compound	space group	case	method	calculated smallest direct gap [eV]
tetragonal O3PbTi	P4mm, tetragonal	+2.4% uniaxial strain along [100]	HSEsol	3.773